Simulation summary

When YIr3B2 (yttrium iridium boride) in P6/mmm (r2SCAN structure) is calculated with HSE06 hybrid DFT, the ρ₀λ product along a (constant mean free path approximation) is 25.9 ×10⁻¹⁶ Ω m², the (ρ₀λ)_c, constant mean free path is 12.2 ×10⁻¹⁶ Ω m² and the ρλ (constant λ, from direction-averaged σ) is 18.8 ×10⁻¹⁶ Ω m².

When polar orthorhombic (Pca21) HfO2 ((111) film at -3% biaxial strain, single domain, axis 1 the long one and 3 along the polarization as counted from fluorite) is calculated with r2SCAN meta-GGA (remark: not checked against measurements), the d33,f (clamped film, out-of-plane) is -3.32 pm/V.

When the P-H pair (P_Si–H_i) in 4H-CSi (4H polytype, charge +1, spin 1/2, on the hexagonal site of Si, about C3v symmetry, nucleus: C with 1 P at 1.77 Å and 3 Si at 1.92 to 1.93 Å, 1.77 Å from the atom with the most spin, mean of 3 alike) is calculated with r2SCAN on HSE06 geometries (remark: this charge is never the stable one), the net spin within the atom's Voronoi cell is 0.043 electrons.

We ran r2SCAN+rVV10 on wurtzite AlN in which Zn replaces 6.25% of the cations and 2.08% of the N sites are left vacant for charge compensation (stress-free, one quasi-random Al45Zn3N47 cell, single domain) (remark: not checked against measurements) and found that its stiffness matrix element C11 is 374 GPa, its stiffness matrix element C12 is 136 GPa, its stiffness matrix element C13 is 106 GPa, its stiffness matrix element C33 is 351 GPa and its stiffness matrix element C44 is 110 GPa.

When gaseous GeEt2 (name: diethylgermanium) is calculated with ωB97M-V//ωB97X-D3(BJ), the Ge(4p) character of the attached electron's orbital at the anion's equilibrium geometry is 94 %, the H(1s) character of the attached electron's orbital at the anion's equilibrium geometry is 5 % and the rms radius of the added electron's orbital at the anion equilibrium geometry is 2.1 angstrom.

When a Si atom (in SiH3; bonded to 3 H, and to Si and Ti of the surface) of reacted Si2H6 (split into 2 × SiH3 (on Si and Ti)) on bare C54-TiSi2(001) (coverage 0.64 per nm²) is calculated with r2SCAN+rVV10 (remark: the thin slab distorts; the surface is metastable, as it has a lower form; other products may be lower), the length of the shortest silicon–hydrogen bond is 1.49 angstrom, the longest Si-H bond distance is 1.58 angstrom, the Si–Si_surf bond length is 2.45 angstrom, the adsorbate–surface Si–Ti bond length is 2.59 angstrom and the height above the topmost non-hydrogen atom of the adsorbate-free surface is 2.2 angstrom.

When the etch step *TiF2 + HF(g) → *TiF2-F + H (on 1 O) (HF splitting its H-F bond) on fluorinated rutile TiO2(110) (5.2 terminal F/nm², 5.2 bridging F/nm²) (at a site where one Ti atom starts bonded to O at 1.86, O at 1.90, O at 1.90, O at 2.02, F at 1.97, F at 1.97 Å, 1.15 nm² cell) is calculated with r2SCAN+rVV10 (remark: sensitive to the slab's thickness; the surface is metastable, as it has a lower form), the equilibrium length of the newly formed Ti-F bond in the optimized product structure is 1.75 angstrom.

We ran optB88-vdW//rev-vdW-DF2 on cyclo[C(CHC)CH(O)CHCHCHCH] adsorbed on Ru(10-15) (remark: the same calculation in rev-vdW-DF2 missed its lab check) and found that its formation energy relative to CH4(g), H2O(g) and H2(g) is 6.37 eV.

When the gas-phase ion-pair formation e⁻ + BMeBr → BMe⁺ + Br⁻ + e⁻ is calculated with r2SCAN-D4//ωB97X-D3(BJ) (remark: not checked against measurements), the thermochemical threshold at 0 K is 8.79 eV.

When an O atom (bonded to 1 In and 2 Ga at 1.86 to 2.12 Å) in amorphous InGaZnO4 generated with a cooling rate of 270 K/ps (defect-free, quenched sample 6) is calculated with HSE06 on r2SCAN geometries (remark: such values missed their lab check; a learned potential made the glass), the oxygen-17 quadrupolar coupling C_Q is 5.77 MHz.

We ran CCSD(T)//ωB97X-D3(BJ) on the gas-phase dissociative electron attachment e⁻ + InMe(AsH3) → In(AsH3) + CH3⁻ (remark: not checked against measurements) and found that its thermochemical threshold at 0 K is 2.27 eV.

When the gas-phase reaction HfCpCl3 + SiF(OSiH3)3 → HfCpCl2F + SiCl(OSiH3)3 (second reactant: a molecular model of a fluoride; surface modeled: silica) is calculated with transition-state theory with Eckart tunneling on ωB97M-V//ωB97X-D3(BJ) (remark: not checked against measurements; another of the model's groups binds in the highest saddle, which may lie too low), the base-10 logarithm of the high-pressure-limit probability of reaction per collision at 100 °C is -15.8, the base-10 logarithm of the high-pressure-limit probability of reaction per collision at 200 °C is -14.3, the base-10 logarithm of the high-pressure-limit probability of reaction per collision at 300 °C is -13.3 and the base-10 logarithm of the high-pressure-limit probability of reaction per collision at 400 °C is -12.5.